First-principles data

| Crystal | Space group | Case | Method | Remark | Result |
|---|---|---|---|---|---|
| amorphous phase of In-Ga-Zn-O with 1:3:2 cation stoichiometry | - | In atom (bonded to 6 O; 3.44 Å from the defect) at interstitial H (charge +1; as a hydroxyl; nearest metals Ga at 2.3 Å, Zn at 2.7 Å, In at 2.7 Å, Ga at 2.9 Å and In at 2.9 Å) | r2SCAN | such values missed their lab check, which had only other elements; a learned potential made the glass | quadrupole coupling constant C_Q of ¹¹⁵In 124 MHz; asymmetry parameter η of the electric field gradient tensor 0.32 |
| Cu2O(100) with 5.6 bridging OH/nm² (model of native copper oxide) | - | reaction O-H* + Ru(tmm)(CO)3 → O-Ru(CO)3(tmm·H)* (Ru(tmm)(CO)3 = tricarbonyl(trimethylenemethane)ruthenium), 1.43 nm² cell | rev-vdW-DF2//r2SCAN+rVV10 | r2SCAN+rVV10 missed its lab check on barriers | energy barrier with respect to the adsorbed state 0.95 eV; transition-state energy relative to the separated reactants 0.40 eV |
| wurtzite AlN with 25% In on the cation sublattice, the In atoms filling neighboring basal planes in turn | - | stress-free, Al36In12N48 cell, lowest unconstrained path found for polarization reversal in 48 formula units | LDA | not checked against measurements | barrier height for polarization switching 96.6 meV per formula unit |
| Si | Fd-3m | recoiling Si atom, bonded to 4 Si, 144-atom cell at 0 K, kicked along [0.72 1 0.27], 24° from pointing at a bonded neighbour, on a line that passes 1.0 Å from the Si atom 2.1 Å ahead, one trajectory after a recoil of 20.6 eV | r2SCAN molecular dynamics | - | recoil atom kinetic energy after 3.82 fs 18.82 eV; recoil atom kinetic energy after 4.81 fs 17.65 eV; recoil atom kinetic energy after 8.03 fs 12.09 eV; recoil atom kinetic energy after 12.13 fs 7.14 eV; recoil atom kinetic energy after 16.86 fs 6.56 eV; recoil atom kinetic energy after 24.34 fs 5.45 eV |
| reaction Cu(CH3C(O)CHC(CH2)O)(P(CH3)3)* → Cu(P(CH3)3)* + CH3C(O)CHC(CH2)O* on Al-terminated θ-CuAl2(001) | - | - | harmonic transition-state theory on rev-vdW-DF2 | this method missed its lab check on barriers; no saddle was found on the path; a reactant or product has no intact minimum | log₁₀(k_−1/s⁻¹), reverse step, per site with θ = 1 for each reacting adsorbate, T = 300 °C 3.0 |
| the aqueous cleavage of the Al-F bond of [AlF(H2O)4-F]⁺ by F⁻ | - | 3 further explicit waters, etchant at 1 mol/L, a path on which the metal first binds the new group | PBE0-D3(BJ)/SMD//B3LYP-D4 | this method missed its lab check; ωB97M-V's barriers on metals are below measured ones | activation free energy at 25 °C (largest rise from the reactants or any earlier minimum) 58.4 kJ/mol; log10(k_Eyring/s⁻¹) per bond at 25 °C with 1 mol/L etchant 2.6 |
| the gas-phase dissociation BBr3(py) → BBr2(py) + Br | - | py: pyridine | B2GP-PLYP-D3(BJ)//ωB97X-D3(BJ) | not checked against measurements; spin-contaminated | ΔE_diss(0 K) 3.11 eV |
| amorphous SiO2 surface with an OH density of 4.1 nm⁻² | - | reaction [C2H3O2]* + Hf(NO3)4 → NO3* + [C2H3O2]Hf(NO3)3 at a full inhibitor layer of acetic acid (bound by AcOH + OH* → C2H3O2* + H2O; 3.4 per nm²), 1.45 nm² cell | r2SCAN+rVV10 | an unconfirmed saddle; one patch of a glass that a learned potential made; the slab has a lower form | shortest reacting Hf–O bond distance in the transition-state structure, of 3 2.27 Å; longest of 3 reacting Hf–O distances in the TS geometry 3.21 Å; TS O···Si distance, shorter reacting contact 1.88 Å; longer forming-or-breaking O-Si distance at the TS 1.96 Å |
| indium gallium oxide (amorphous, 3 In per 1 Ga) | - | O atom (bonded to 3 In at 2.02 to 2.07 Å), defect-free, quenched sample 4 | r2SCAN | such values missed their lab check; a learned potential made the glass | ¹⁷O quadrupole coupling constant (C_Q) 5.91 MHz; asymmetry parameter η of the electric field gradient tensor 0.01 |
| C | Fd-3m | W interstitial, neutral, 1e20 defects/cm³ | r2SCAN + T-matrix and Boltzmann transport | this method missed its lab check | avg. phonon-defect relaxation rate 1/τ_def (f = 4 THz) 46 ns⁻¹; avg. phonon-defect relaxation rate 1/τ_def (f = 6 THz) 1000 ns⁻¹; avg. phonon-defect relaxation rate 1/τ_def (f = 8 THz) 130 ns⁻¹; avg. phonon-defect relaxation rate 1/τ_def (f = 12 THz) 79 ns⁻¹; avg. phonon-defect relaxation rate 1/τ_def (f = 16 THz) 180 ns⁻¹; avg. phonon-defect relaxation rate 1/τ_def (f = 24 THz) 170 ns⁻¹ |
| ZrSi2 | Cmcm | off-center N on Si's site, the 4c Si site whose nearest neighbor is Si at 2.39 Å | PBEsol + defect scattering theory | not checked against measurements | isotropic average of the dilute-limit defect resistivity per at.% 27.4 μΩ cm per at.% |
| clean InP(110) surface | - | surface P atom (bonded to 3 In, and to F of the adsorbate; 0.4 Å below the adsorbate-free surface's top heavy atom) beside reacted XeF2 (split into Xe (with no bond to the surface), F (on P) and F (on In)), coverage 0.68 per nm² | r2SCAN on r2SCAN+rVV10 geometries | other products may be lower | Bader effective charge of phosphorus in the ground state 0.19 e; final-state Bader charge of P, including the core-hole charge 0.13 e |